DFT results

| Crystal | Space group | Case | Theory | Result |
|---|---|---|---|---|
| Ni4GeSi3 | Pm | - | DFT (PBEsol) | volume 12 Å³/atom |
| (001)-oriented InGaAlN3 surface | P21 | 4.9 Å thick layer | DFT (PBEsol) | electron affinity 4.6 eV |